DFT results

| Compound | Case | Method | Remark | 0 K thermochemical threshold energy [eV] |
|---|---|---|---|---|
| gas-phase ion-pair dissociation e⁻ + SF4Br → SF3Br⁺ + F⁻ + e⁻ | - | CCSD(T)//ωB97X-D3(BJ) | not checked against measurements; a species has a lower, rearranged form; the neutral has a lower form | 7.73 |
| gas-phase dissociative ionization e⁻ + SiH2(iBu) → SiH(iBu)⁺ + H + 2 e⁻ | - | r²SCAN-D4//ωB97X-D3(BJ) | not checked against measurements | 10.60 |
| dissociative electron attachment to gas-phase GaH2(OH) forming OH⁻ and GaH2 | - | PBE0-D3(BJ)//ωB97X-D3(BJ) | not checked against measurements | 2.86 |
| the gas-phase dissociative electron attachment e⁻ + SnMe2(OMe)2 → SnMe2(OMe)⁻ + OCH3 | - | B2GP-PLYP-D3(BJ)//ωB97X-D3(BJ) | not checked against measurements | 1.56 |
| O⁺ fragment ion production via e⁻ + TeOF2 → TeF2 + O⁺ + 2e⁻ in the gas phase | - | ωB97M-V//ωB97X-D3(BJ) | not checked against measurements | 17.99 |
| gas-phase ion-pair dissociation e⁻ + O2CH → CO2⁺ + H⁻ + e⁻ | parent molecule: the neutral radical of the formato ligand | r²SCAN-D4//ωB97X-D3(BJ) | not checked against measurements | 12.55 |
| the gas-phase dissociative electron attachment e⁻ + SO(OH) → S(OH) + O⁻ | - | CCSD(T)//ωB97X-D3(BJ) | not checked against measurements | 3.48 |
| gas-phase ion-pair dissociation e⁻ + SnCl(NH2) → Sn(NH2)⁺ + Cl⁻ + e⁻ | - | r²SCAN-D4//ωB97X-D3(BJ) | not checked against measurements | 7.27 |
| the gas-phase dissociative electron attachment e⁻ + ZnF2 → ZnF⁻ + F | - | r²SCAN-D4//ωB97X-D3(BJ) | not checked against measurements | 3.20 |
| gas-phase ion-pair formation e⁻ + Sc(MeCp) → Sc⁺ + MeCp⁻ + e⁻ | - | PBE0-D3(BJ)//ωB97X-D3(BJ) | not checked against measurements | 8.46 |
| DEA reaction of an isolated B(AsH3) molecule yielding B⁻ and neutral AsH3 | - | CCSD(T)//ωB97X-D3(BJ) | not checked against measurements | -0.07 |
| gas-phase ion-pair formation e⁻ + HNEt2 → NEt2⁺ (rearranged) + H⁻ + e⁻ | parent molecule: diethylamine | B2GP-PLYP-D3(BJ)//ωB97X-D3(BJ) | not checked against measurements | 8.43 |
| O⁺ fragment ion production via e⁻ + IrO2Cl → IrOCl + O⁺ + 2e⁻ in the gas phase | - | ωB97M-V//ωB97X-D3(BJ) | not checked against measurements | 18.35 |
| gas-phase ion-pair dissociation e⁻ + CrO(OH) → Cr(OH)⁺ + O⁻ + e⁻ | - | PBE0-D3(BJ)//ωB97X-D3(BJ) | not checked against measurements | 11.34 |
| gas-phase dissociative electron attachment e⁻ + HfCl(OMe)3 → Hf(OMe)3⁻ + Cl | - | PBE0-D3(BJ)//ωB97X-D3(BJ) | not checked against measurements | 5.05 |
| the gas-phase ion-pair formation e⁻ + SnCl2(C2H4) → SnCl(C2H4)⁺ + Cl⁻ + e⁻ | - | CCSD(T)//ωB97X-D3(BJ) | not checked against measurements | 6.99 |
| gas-phase dissociative ionization e⁻ + BH(NHMe)2 → B(NHMe)2 + H⁺ + 2 e⁻ | - | PBE0-D3(BJ)//ωB97X-D3(BJ) | not checked against measurements | 18.02 |
| gas-phase ion-pair dissociation e⁻ + VO(OH)3 → V(OH)3⁺ + O⁻ + e⁻ | - | ωB97M-V//ωB97X-D3(BJ) | not checked against measurements; unsure, as CCSD(T) disagrees | 11.94 |
| gas-phase dipolar dissociation e⁻ + Si(SiH3)Cl2 → SiCl2⁻ + SiH3⁺ + e⁻ | - | B2GP-PLYP-D3(BJ)//ωB97X-D3(BJ) | not checked against measurements | 8.43 |
| gas-phase dissociative electron attachment e⁻ + AlH2(iBu) → AlH2 + iBu⁻ | - | ωB97M-V//ωB97X-D3(BJ) | not checked against measurements | 3.33 |
| gas-phase dissociative ionization e⁻ + AlH(OMe) → AlH⁺ + OCH3 + 2 e⁻ | - | CCSD(T)//ωB97X-D3(BJ) | not checked against measurements | 11.73 |
| the gas-phase dissociative ionization e⁻ + TiCl4(CO) → TiCl4⁺ + CO + 2 e⁻ | - | r²SCAN-D4//ωB97X-D3(BJ) | not checked against measurements | 11.14 |
| I⁺ fragment ion production via e⁻ + SiClI3 → SiClI2 + I⁺ + 2e⁻ in the gas phase | - | ωB97M-V//ωB97X-D3(BJ) | not checked against measurements | 13.19 |
| gas-phase dissociative electron attachment e⁻ + ScMe3 → ScMe2 + CH3⁻ | - | PBE0-D3(BJ)//ωB97X-D3(BJ) | not checked against measurements | 2.87 |
| the gas-phase dissociative electron attachment e⁻ + C4H2 → CHCCC⁻ + H | parent molecule: butadiyne | PBE0-D3(BJ)//ωB97X-D3(BJ) | not checked against measurements | 2.06 |
| gas-phase EI fragmentation Si(O)HBr + e⁻ → [SiHBr]⁺ + O + 2e⁻ | - | PBE0-D3(BJ)//ωB97X-D3(BJ) | not checked against measurements | 14.74 |
| gas-phase ion-pair dissociation e⁻ + IrH2F2 → IrH2F⁺ + F⁻ + e⁻ | - | PBE0-D3(BJ)//ωB97X-D3(BJ) | not checked against measurements | 10.35 |
| N⁺ fragment ion production via e⁻ + N2O → NO + N⁺ + 2e⁻ in the gas phase | parent molecule: nitrous oxide | ωB97M-V//ωB97X-D3(BJ) | - | 19.40 |
| Cl⁺ fragment ion production via e⁻ + SiFClBrI → SiFBrI + Cl⁺ + 2e⁻ in the gas phase | - | ωB97M-V//ωB97X-D3(BJ) | not checked against measurements | 17.66 |
| Cl⁺ fragment ion production via e⁻ + RuCl2Br2 → RuClBr2 + Cl⁺ + 2e⁻ in the gas phase | - | ωB97M-V//ωB97X-D3(BJ) | not checked against measurements | 15.41 |
| the gas-phase ion-pair formation e⁻ + MnH(CO)3 → MnH(CO)2⁻ + CO⁺ + e⁻ | - | CCSD(T)//ωB97X-D3(BJ) | not checked against measurements; some of this molecule's thresholds have a large triples correction; a ground state's spin is unsure; spin-contaminated | 13.65 |
| loss of I⁻ from HfOI2 on gas-phase electron attachment to leave neutral HfOI | - | r²SCAN-D4//ωB97X-D3(BJ) | not checked against measurements | 0.59 |